Computed values

Ti2W3Al (space group R-3m, rhombohedral) | r2SCAN | shear modulus 76 GPa | Young's modulus 202 GPa
YAg3S2Cl2 (space group R-3m, rhombohedral) | r2SCAN | shear modulus 16 GPa | Young's modulus 44 GPa
Ti3MoC3 (space group Cmcm, orthorhombic) | r2SCAN | shear modulus 158 GPa | Young's modulus 391 GPa
Nd4Zn12PbSnGe4 (space group Pmm2) | r2SCAN | shear modulus 37 GPa | Young's modulus 94 GPa
Hf3Si2N3 (space group I4/mmm) | PBEsol | shear modulus 151 GPa | Young's modulus 366 GPa
Y3Zr9Pt9Au3Sb14As2 (space group R3) | r2SCAN | shear modulus 47 GPa | Young's modulus 125 GPa
Cs2RbGaOS2 (space group P2_1/c, monoclinic) | r2SCAN | shear modulus 11 GPa | Young's modulus 27 GPa
BaGe2PN5 (space group Pna2_1, orthorhombic) | r2SCAN+rVV10 | shear modulus 74 GPa | Young's modulus 191 GPa
BaRh2Ge2 (space group I4/mmm, tetragonal) | PBEsol | shear modulus 46 GPa | Young's modulus 115 GPa
Al2SiSeS4 (space group Imm2, orthorhombic) | r2SCAN | shear modulus 22 GPa | Young's modulus 55 GPa
wurtzite GaSb (space group P6_3mc, hexagonal) | r2SCAN | shear modulus 35 GPa | Young's modulus 85 GPa [experiment: GaSb (cubic, F-43m): Young's modulus 76 GPa (298 K); GaSb (phase not stated): shear modulus 34.2 GPa (isotropic average)]
hexagonal Li2O2 (space group P6_3/mmc, hexagonal) | r2SCAN | shear modulus 58 GPa | Young's modulus 140 GPa
TaWN2 (space group P-6m2, hexagonal) | PBEsol | shear modulus 210 GPa | Young's modulus 532 GPa
SiO2 (space group P4_2/n, tetragonal) | r2SCAN | shear modulus 90 GPa | Young's modulus 219 GPa [experiment: SiO2 (amorphous): shear modulus 32 GPa (293 K); SiO2 (amorphous, vitreous): Young's modulus 73 GPa (298 K)]
CuPt-ordered GaAlAs2 (space group R3m, rhombohedral) | r2SCAN | shear modulus 46 GPa | Young's modulus 115 GPa
NiMnO2F2 (space group P2/c) | r2SCAN+U | shear modulus 77 GPa | Young's modulus 197 GPa
Cu2Al3 (space group P6_3/mmc, hexagonal) | r2SCAN | shear modulus 33 GPa | Young's modulus 89 GPa
Mg2NiIrO6 (space group P2_1/c, monoclinic) | r2SCAN | shear modulus 77 GPa | Young's modulus 199 GPa
CaCuAg5 (space group I-4m2, tetragonal) | PBEsol | shear modulus 26 GPa | Young's modulus 70 GPa
LiMoO2 (space group C2/m, monoclinic) | r2SCAN+U | shear modulus 43 GPa | Young's modulus 113 GPa
Pd3S8 (space group R-3, rhombohedral) | r2SCAN | shear modulus 21 GPa | Young's modulus 58 GPa
LaCu2O4 (space group C2/m, monoclinic) | r2SCAN+U | shear modulus 42.5 GPa | Young's modulus 109 GPa
ThBeB3 (space group P4/mbm, tetragonal) | r2SCAN | shear modulus 132 GPa | Young's modulus 310 GPa
Sr4CdSi (space group P2_1/m, monoclinic) | r2SCAN | shear modulus 13 GPa | Young's modulus 34 GPa